{"compound": "BiTiWO₆", "space_group": "C2", "method": "r²SCAN+U", "Bi-site V_zz [×10²¹ V/m²]": -7.05, "Bi-site field-gradient asymmetry parameter": 0.37, "Bi quadrupolar coupling magnitude [MHz]": 71.9, "position of the highest-frequency peak in the bismuth NQR spectrum [MHz]": 11.8}
{"compound": "RhVO₄", "space_group": "Cmmm", "method": "r2SCAN meta-GGA", "Rh-site V_zz [×10²¹ V/m²]": -7.87, "Rh-site field-gradient asymmetry parameter": 0.65, "V-site V_zz [×10²¹ V/m²]": -4.24, "V-site field-gradient asymmetry parameter": 0.25, "V quadrupolar coupling magnitude [MHz]": 5.33, "position of the highest-frequency peak in the vanadium NQR spectrum [MHz]": 1.14}
{"compound": "ZrTaGa₂", "space_group": "Pnma", "method": "r2SCAN meta-GGA", "Zr-site V_zz [×10²¹ V/m²]": 7.85, "Zr-site field-gradient asymmetry parameter": 0.61, "Zr quadrupolar coupling magnitude [MHz]": 33.4, "position of the highest-frequency peak in the zirconium NQR spectrum [MHz]": 9.44, "Ta-site V_zz [×10²¹ V/m²]": -10.7, "Ta-site field-gradient asymmetry parameter": 0.54}
{"compound": "Zn₂P₂O₇", "space_group": "C2", "method": "r2SCAN meta-GGA", "Zn-site V_zz [×10²¹ V/m²]": 5.52, "Zn-site field-gradient asymmetry parameter": 0.89, "Zn quadrupolar coupling magnitude [MHz]": 16.3, "position of the highest-frequency peak in the zinc NQR spectrum [MHz]": 4.39, "P-site V_zz [×10²¹ V/m²]": 4.60, "P-site field-gradient asymmetry parameter": 0.86}
{"compound": "C₁₁H₁₁Br₂N₂Sb", "space_group": "P2₁/m", "method": "r²SCAN+rVV10", "N-site V_zz [×10²¹ V/m²]": -5.44, "N-site field-gradient asymmetry parameter": 0.06, "N quadrupolar coupling magnitude [MHz]": 2.69, "position of the highest-frequency peak in the nitrogen NQR spectrum [MHz]": 2.05, "Sb-site V_zz [×10²¹ V/m²]": -69.1, "Sb-site field-gradient asymmetry parameter": 0.03}
{"compound": "Sc₄AlC₂S", "space_group": "P6̄m2", "method": "r2SCAN meta-GGA", "S-site V_zz [×10²¹ V/m²]": 2.67, "S-site field-gradient asymmetry parameter": 0.00, "S quadrupolar coupling magnitude [MHz]": 4.48, "position of the highest-frequency peak in the sulfur NQR spectrum [MHz]": 2.24}
{"compound": "Sc₇Si₂Te₂", "space_group": "Imm2", "method": "r2SCAN meta-GGA", "Si-site V_zz [×10²¹ V/m²]": -2.88, "Si-site field-gradient asymmetry parameter": 0.32}
{"compound": "LaMg₅Ag₄", "space_group": "P4/mmm", "method": "r2SCAN meta-GGA", "La-site V_zz [×10²¹ V/m²]": -17.8, "La-site field-gradient asymmetry parameter": 0.00, "La quadrupolar coupling magnitude [MHz]": 88.8, "position of the highest-frequency peak in the lanthanum NQR spectrum [MHz]": 19.0}
{"compound": "Y2Ir4Ga3Sn", "space_group": "P-4m2", "method": "r2SCAN meta-GGA", "Y-site V_zz [×10²¹ V/m²]": 2.17, "Y-site field-gradient asymmetry parameter": 0.11, "Sn-site V_zz [×10²¹ V/m²]": -4.81, "Sn-site field-gradient asymmetry parameter": 0.00}
{"compound": "Ti₂Sb", "space_group": "P4/nmm", "method": "r2SCAN meta-GGA", "Sb-site V_zz [×10²¹ V/m²]": -3.50, "Sb-site field-gradient asymmetry parameter": 0.00, "Sb quadrupolar coupling magnitude [MHz]": 46.0, "position of the highest-frequency peak in the antimony NQR spectrum [MHz]": 13.8}
{"compound": "SrCaSnCl₆", "space_group": "P4₂nm", "method": "r²SCAN+rVV10", "Sr-site V_zz [×10²¹ V/m²]": 2.61, "Sr-site field-gradient asymmetry parameter": 0.49, "Sr quadrupolar coupling magnitude [MHz]": 19.3, "position of the highest-frequency peak in the strontium NQR spectrum [MHz]": 3.15, "Ca-site V_zz [×10²¹ V/m²]": -0.87, "Ca-site field-gradient asymmetry parameter": 0.76}
{"compound": "VPd₆Zn₅", "space_group": "Cmmm", "method": "r2SCAN meta-GGA", "V-site V_zz [×10²¹ V/m²]": 1.12, "V-site field-gradient asymmetry parameter": 0.78, "V quadrupolar coupling magnitude [MHz]": 1.41, "position of the highest-frequency peak in the vanadium NQR spectrum [MHz]": 0.283}
{"compound": "Cs3Dy2YS6", "space_group": "C2/m", "method": "r²SCAN+rVV10", "Y-site V_zz [×10²¹ V/m²]": 2.38, "Y-site field-gradient asymmetry parameter": 0.01}
{"compound": "TaPd12In3", "space_group": "P4/mmm", "method": "r2SCAN meta-GGA", "Ta-site V_zz [×10²¹ V/m²]": -0.84, "Ta-site field-gradient asymmetry parameter": 0.00, "Ta quadrupolar coupling magnitude [MHz]": 64.5, "position of the highest-frequency peak in the tantalum NQR spectrum [MHz]": 13.8}
{"compound": "Ca₂Pt₂AsP", "space_group": "Pmc2₁", "method": "r2SCAN meta-GGA", "As-site V_zz [×10²¹ V/m²]": -13.7, "As-site field-gradient asymmetry parameter": 0.14, "As quadrupolar coupling magnitude [MHz]": 103, "position of the highest-frequency peak in the arsenic NQR spectrum [MHz]": 51.7, "P-site V_zz [×10²¹ V/m²]": -4.58, "P-site field-gradient asymmetry parameter": 0.95}
{"compound": "LaEuTe₄", "space_group": "P4mm", "method": "r²SCAN+rVV10", "La-site V_zz [×10²¹ V/m²]": 0.84, "La-site field-gradient asymmetry parameter": 0.00, "La quadrupolar coupling magnitude [MHz]": 4.18, "position of the highest-frequency peak in the lanthanum NQR spectrum [MHz]": 0.896, "Eu-site V_zz [×10²¹ V/m²]": 4.23, "Eu-site field-gradient asymmetry parameter": 0.00}
{"compound": "Mg₂Zn₄Ga₅", "space_group": "Immm", "method": "r2SCAN meta-GGA", "Mg-site V_zz [×10²¹ V/m²]": 0.54, "Mg-site field-gradient asymmetry parameter": 0.02, "Mg quadrupolar coupling magnitude [MHz]": 2.59, "position of the highest-frequency peak in the magnesium NQR spectrum [MHz]": 0.777, "Zn-site V_zz [×10²¹ V/m²]": 1.94, "Zn-site field-gradient asymmetry parameter": 0.66}
{"compound": "Hf₄BSe₅", "space_group": "C2/m", "method": "r2SCAN meta-GGA", "B-site V_zz [×10²¹ V/m²]": -0.30, "B-site field-gradient asymmetry parameter": 0.24, "B quadrupolar coupling magnitude [MHz]": 0.290, "position of the highest-frequency peak in the boron NQR spectrum [MHz]": 0.146}
{"compound": "Ba₂YPtO₆", "space_group": "Fm3̄m", "method": "r2SCAN meta-GGA", "Ba-site V_zz [×10²¹ V/m²]": 0.00, "Y-site V_zz [×10²¹ V/m²]": 0.00, "Pt-site V_zz [×10²¹ V/m²]": 0.00, "O-site V_zz [×10²¹ V/m²]": 9.80, "O-site field-gradient asymmetry parameter": 0.00, "O quadrupolar coupling magnitude [MHz]": 6.07}
{"compound": "C4H16I4N2O2Sn", "space_group": "P21/c", "method": "r²SCAN+rVV10", "O-site V_zz [×10²¹ V/m²]": -17.2, "O-site field-gradient asymmetry parameter": 0.83, "O quadrupolar coupling magnitude [MHz]": 10.7, "position of the highest-frequency peak in the oxygen NQR spectrum [MHz]": 2.90}
{"compound": "SrAgAs", "space_group": "I4₁md", "method": "r²SCAN+rVV10", "As-site V_zz [×10²¹ V/m²]": -10.0, "As-site field-gradient asymmetry parameter": 0.26, "As quadrupolar coupling magnitude [MHz]": 75.4, "position of the highest-frequency peak in the arsenic NQR spectrum [MHz]": 38.2}
{"compound": "Co2Ir", "space_group": "P6/mmm", "method": "r2SCAN meta-GGA", "Co-site V_zz [×10²¹ V/m²]": 4.21, "Co-site field-gradient asymmetry parameter": 0.00, "Co quadrupolar coupling magnitude [MHz]": 42.7, "position of the highest-frequency peak in the cobalt NQR spectrum [MHz]": 9.16}
{"compound": "IrGe4", "space_group": "Ccce", "method": "r2SCAN meta-GGA", "Ge-site V_zz [×10²¹ V/m²]": -5.32, "Ge-site field-gradient asymmetry parameter": 0.72, "Ge quadrupolar coupling magnitude [MHz]": 25.2, "position of the highest-frequency peak in the germanium NQR spectrum [MHz]": 4.02}
{"compound": "Cs3SbO4", "space_group": "Pnma", "method": "r²SCAN+rVV10", "Sb-site V_zz [×10²¹ V/m²]": -1.66, "Sb-site field-gradient asymmetry parameter": 0.67, "Sb quadrupolar coupling magnitude [MHz]": 21.8, "position of the highest-frequency peak in the antimony NQR spectrum [MHz]": 6.10}
{"compound": "CaZr4(PO4)6", "space_group": "R-3", "method": "r2SCAN meta-GGA", "Ca-site V_zz [×10²¹ V/m²]": -4.50, "Ca-site field-gradient asymmetry parameter": 0.00, "Ca quadrupolar coupling magnitude [MHz]": 4.44, "position of the highest-frequency peak in the calcium NQR spectrum [MHz]": 0.951, "P-site V_zz [×10²¹ V/m²]": -1.13, "P-site field-gradient asymmetry parameter": 0.73}
{"compound": "Sc₃Si", "space_group": "P4₂/n", "method": "r2SCAN meta-GGA", "Si-site V_zz [×10²¹ V/m²]": -0.86, "Si-site field-gradient asymmetry parameter": 0.63}
{"compound": "Ca₂AuTe", "space_group": "Cmcm", "method": "r²SCAN+rVV10", "Te-site V_zz [×10²¹ V/m²]": 2.64, "Te-site field-gradient asymmetry parameter": 0.63}
{"compound": "La₂Zn", "space_group": "C2/m", "method": "r2SCAN meta-GGA", "Zn-site V_zz [×10²¹ V/m²]": 5.61, "Zn-site field-gradient asymmetry parameter": 0.25, "Zn quadrupolar coupling magnitude [MHz]": 16.5, "position of the highest-frequency peak in the zinc NQR spectrum [MHz]": 4.90}
{"compound": "Nb₃SiB", "space_group": "Cmcm", "method": "r2SCAN meta-GGA", "Si-site V_zz [×10²¹ V/m²]": 0.50, "Si-site field-gradient asymmetry parameter": 0.28, "B-site V_zz [×10²¹ V/m²]": -0.28, "B-site field-gradient asymmetry parameter": 0.61, "B quadrupolar coupling magnitude [MHz]": 0.279, "position of the highest-frequency peak in the boron NQR spectrum [MHz]": 0.148}
{"compound": "KCdI₂Br", "space_group": "P2₁/m", "method": "r²SCAN+rVV10", "Br-site V_zz [×10²¹ V/m²]": 22.0, "Br-site field-gradient asymmetry parameter": 0.14, "Br quadrupolar coupling magnitude [MHz]": 164, "position of the highest-frequency peak in the bromine NQR spectrum [MHz]": 82.2}
{"compound": "KF·4H₂O", "space_group": "P2₁/c", "method": "r²SCAN+rVV10", "K-site V_zz [×10²¹ V/m²]": 0.86, "K-site field-gradient asymmetry parameter": 0.65, "K quadrupolar coupling magnitude [MHz]": 1.26, "position of the highest-frequency peak in the potassium NQR spectrum [MHz]": 0.672, "F-site V_zz [×10²¹ V/m²]": 0.42, "F-site field-gradient asymmetry parameter": 0.89}
{"compound": "NbRhGe", "space_group": "P-6m2", "method": "r2SCAN meta-GGA", "Nb-site V_zz [×10²¹ V/m²]": -8.85, "Nb-site field-gradient asymmetry parameter": 0.00, "Nb quadrupolar coupling magnitude [MHz]": 68.5, "position of the highest-frequency peak in the niobium NQR spectrum [MHz]": 11.4, "Rh-site V_zz [×10²¹ V/m²]": 3.37, "Rh-site field-gradient asymmetry parameter": 0.00}